Simulation summary

Compound & Symmetry & Theory & Remark & Formation energy [eV per atom] \\
\hline
tetragonal ZnFeTa₄ & P4/mcc & HSE & doubtful: it includes the strain energy of another functional's geometry & 0.16 \\
tetragonal Ag₂ZrHf & P4mm & AM05 & doubtful: it includes the strain energy of another functional's geometry & -0.14 \\
tetragonal Cu₄PdY₅ & P4/mmm & GGA-PBEsol & - & -0.35 \\
hexagonal In₂AuLa₃Mg₃ & P6̄2m & HSE & doubtful: it includes the strain energy of another functional's geometry & -0.59 \\
Ba2ZnAsSb & P21/m & r²SCAN+SOC & doubtful: it includes the strain energy of another functional's geometry & -1.10 \\
MgCuP & P63mc & r²SCAN+rVV10 & - & -0.46 \\
hexagonal Ag₃Ca₃As₂Sb & P6̄2m & PET-OMat-S (machine-learned potential) & - & -0.75 \\
ZrPd2O6 & P-31m & HSE & - & -1.33 \\
monoclinic Bi₄P₄TeS₃ & Pm & BEEF-vdW & doubtful: it includes the strain energy of another functional's geometry & -0.01 \\
cubic Ta₄Li₃CsS₁₂ & Im3̄ & r²SCAN & - & -1.14 \\
hexagonal Sn₂ZnHf₆ & P6̄2m & HSE & doubtful: it includes the strain energy of another functional's geometry & -0.32 \\
orthorhombic ZnCd₄Mg₃O₈ & Pmm2 & MS2 & doubtful: it includes the strain energy of another functional's geometry & -1.74 \\
trigonal Hg₈N₄ICl₃ & P3̄m1 & SOGGA & - & 0.14 \\
triclinic MoTa₅C₅ & P1 & HSE & doubtful: it includes the strain energy of another functional's geometry & -0.66 \\
ZnGa4As4S & R3m & MACE-MPA-0 (machine-learned potential) & - & -0.43 \\
hexagonal RuMgAs & P6̄2m & PET-MAD-S 1.6 (machine-learned potential) & - & -0.45 \\
SiGe3O8 & Cc & GGA-PBEsol & - & -1.94 \\
hexagonal Ga₅AlAg₁₂ & P6̄2m & r²SCAN+rVV10 & - & -0.03 \\
monoclinic Pt₂VS₄Te₂ & C2/m & LDA & doubtful: it includes the strain energy of another functional's geometry & -0.47 \\
orthorhombic CdCaBaSb₂ & Cmc2₁ & r²SCAN & - & -1.07 \\
La2MnReIn10 & I4/mmm & SevenNet-0 (machine-learned potential) & - & -0.21 \\
InGaAl10N10As2 & P1 & HSE & doubtful: it includes the strain energy of another functional's geometry & -0.98 \\
tetragonal GaFe₁₅Ge₄ & P4/mmm & SevenNet-l3i5 (machine-learned potential) & - & -0.19 \\
La2InGe & Amm2 & SOGGA & doubtful: it includes the strain energy of another functional's geometry & -0.66 \\